Q: What does DFT-r2SCAN give for orthorhombic Cu4IrLa in #65?
A: The formation enthalpy is -0.30 eV atom⁻¹.

Task: estimate the DFT-r2SCAN result for monoclinic CuNi4W in #12.
Answer: formation enthalpy 0.04 eV atom⁻¹